Relaxed structures from a DFT study of the aqueous oxidation of the Si-Si bond of SiH3-SiH3 (a cluster model of silicon) by HO2⁻; 4 further explicit waters, multistep oxidation

They can include metastable forms and fragments. Learned potentials proposed many of the starting structures.

The reactants' complex (15 H, 6 O and 2 Si atoms, charge -1, singlet), relaxed in B3LYP-D4 in a continuum of water:
23
pbc="F F F"
Si 0.115 -2.482 0.835
Si -1.615 -1.034 1.473
O 0.657 0.146 -0.893
O 1.719 -0.276 -1.805
O -0.015 2.589 -1.624
O 0.376 3.392 1.042
O -1.544 -0.582 -2.169
O 1.889 1.046 1.222
H 0.162 -2.733 -0.627
H -0.12 -3.797 1.5
H 1.438 -1.989 1.294
H -1.74 -1.063 2.957
H -1.389 0.371 1.058
H -2.909 -1.499 0.906
H 1.697 -1.245 -1.721
H 0.249 1.643 -1.388
H -0.921 2.519 -1.958
H 0.143 3.237 0.099
H 0.915 2.598 1.257
H -0.708 -0.346 -1.663
H -1.573 -1.549 -2.168
H 1.415 0.637 0.424
H 1.76 0.419 1.948

The products' complex (15 H, 6 O and 2 Si atoms, charge -1, singlet), relaxed in B3LYP-D4 in a continuum of water:
23
pbc="F F F"
Si 1.789 -1.664 1.445
Si -2.227 0.394 1.492
O 0.988 -0.755 0.373
O -1.543 -0.6 0.372
O 1.271 1.877 0.348
O -0.432 2.595 -1.754
O -1.368 -0.006 -2.362
O 1.237 -0.984 -2.249
H 2.721 -0.857 2.289
H 0.866 -2.371 2.385
H 2.618 -2.72 0.786
H -1.601 0.2 2.827
H -2.09 1.827 1.121
H -3.671 0.062 1.572
H 1.334 -1.923 -2.467
H 0.935 2.197 1.198
H 1.184 0.878 0.393
H -0.802 1.723 -2.018
H 0.164 2.378 -1
H -0.467 -0.393 -2.463
H -1.591 -0.223 -1.43
H 1.197 -0.949 -1.246
H -0.512 -0.687 0.387

An intermediate (15 H, 6 O and 2 Si atoms, charge -1, singlet), relaxed in B3LYP-D4 in a continuum of water:
23
pbc="F F F"
Si 2.222 1.471 -0.39
Si 0.305 1.61 -1.77
O -0.286 -0.004 -0.878
O -1.565 -0.484 -1.394
O 0.328 -2.401 2.291
O -0.685 0.179 1.827
O -3.202 0.132 0.765
O 0.925 -2.339 -0.388
H 2.391 0.332 0.558
H 3.433 1.473 -1.266
H 2.313 2.718 0.428
H -0.954 2.282 -1.315
H 0.909 2.915 -2.393
H 0.235 0.889 -3.079
H -2.201 -0.22 -0.682
H 0.562 -2.461 1.329
H -0.349 -3.081 2.427
H -0.463 0.17 0.862
H -0.386 -0.707 2.132
H -2.39 0.183 1.33
H -3.558 1.034 0.754
H 0.539 -1.448 -0.621
H 1.879 -2.244 -0.526

An intermediate (15 H, 6 O and 2 Si atoms, charge -1, singlet), relaxed in B3LYP-D4 in a continuum of water:
23
pbc="F F F"
Si -1.06 -2.207 -0.069
Si -0.359 -2.392 2.167
O -0.395 -0.357 -0.22
O -1.141 0.543 0.65
O 2.206 0.103 0.326
O -0.491 0.914 -2.543
O 0.814 2.485 0.872
O 0.338 3.374 -1.705
H -0.074 -2.383 -1.184
H -1.516 -3.701 -0.07
H -2.429 -1.668 -0.335
H 0.577 -3.55 2.298
H 0.337 -1.223 2.779
H -1.516 -2.714 3.057
H -0.486 1.274 0.794
H 2.462 -0.392 1.118
H 1.264 -0.166 0.142
H -0.485 0.388 -1.688
H -1.415 0.917 -2.833
H 1.489 1.781 0.756
H 0.707 2.872 -0.03
H 1.135 3.601 -2.209
H 0.037 2.503 -2.074
